DFT results

At the PET-OMat-S (machine-learned potential) level, Nb3W [No. 71] shows a bulk modulus B0 of 194 GPa.
At the OFR2 level, MoPtCo6 [No. 123] shows a heat of formation of 0.03 eV/atom.
According to DFT (r2SCAN), Ag6Ge2O7 [No. 4] (-1% uniaxial strain along [001]) has a computed minimum direct band gap of 0.430 eV.
According to DFT (r2SCAN), MgHf2Ni4Al [No. 162] has a heat of formation of -0.47 eV/atom.
At the PBEsol+DMFT level, MnFe2Ni8 [No. 12] (+1.2% uniaxial strain along [100]) shows a maximum PM-phase persistent d-shell moment of 3.366 μB and a max. d-shell μ_inst of 3.563 μB.
At the DFT (r2SCAN) level, Cu3Al [No. 194] (-0.75% biaxial strain in the (10-10) plane) shows a c-axis lattice parameter of 4.156 Å, a crystal density of 7.538 g/cm^3, an average nearest-neighbor distance of 2.550 Å, a d_min(Cu–first shell) of 2.544 Å, a longest Cu–neighbour distance in the first coordination sphere of 2.609 Å and an out-of-plane strain ε⊥ for the (10-10) orientation of 0.840 %.
At the DFT (LDA) level, HfRuGe [No. 46] (remark: doubtful: it includes the strain energy of another functional's geometry) shows an energy per atom referenced to the P-62m structure of -15.49 meV per atom.
At the DFT (r2SCAN) level, ScRhPtSn [No. 119] shows a computed VBM–CBM gap of 0.00 eV.